Computed values

Mg2C3 (Pnnm), Re substituting for Mg, 1 in 16 by r²SCAN → a-axis length 5.254 Å, lattice parameter b 6.440 Å, c lattice constant 3.677 Å, ⟨dNN⟩ (dopant site, 5-fold coordination) 2.098 Å, lattice volume change on a per-atom basis -0.678 %
orthorhombic TiCoP (Pnma), (010)-oriented surface, 5.3 Å film by PBEsol+DMFT → largest persistent d-electron local moment in the paramagnet 0.231 μB, max. instantaneous d moment 1.609 μB, quasiparticle mass enhancement factor m*/mb 1.329